Calculated properties

* NbAg<sub>3</sub>Se<sub>3</sub>Te in R3m, rhombohedral: HISS calculated lowest direct band-gap energy E<sub>dir</sub> 2.700 eV
* Sb<sub>2</sub>Se<sub>3</sub> in P-3m1, trigonal: HSE06+D3 calculated lowest direct band-gap energy E<sub>dir</sub> 0.570 eV [experimental value: Sb2Se3 (orthorhombic, Pnma): smallest direct gap = 1.17 eV (298 K)]
* V<sub>2</sub>CaO<sub>6</sub> in C2/m, monoclinic: SCAN0 calculated lowest direct band-gap energy E<sub>dir</sub> 5.538 eV
* Al<sub>4</sub>CO<sub>4</sub> in Cmc2<sub>1</sub>, orthorhombic, +2% uniaxial strain parallel to [010]: DD-RSH-CAM calculated lowest direct band-gap energy E<sub>dir</sub> 6.824 eV